Simulation summary

LAK on r2SCAN geometries predicts that an In atom (bonded to 5 O at 2.06 to 2.23 Å) in a-InGaZnO₄ (low density, 4.75 g/cc) (pristine structure from quench run 1) (remark: such values missed their lab check, which had only other elements; a learned potential made the glass) has a ¹¹⁵In quadrupolar coupling constant C_Q of 420 MHz.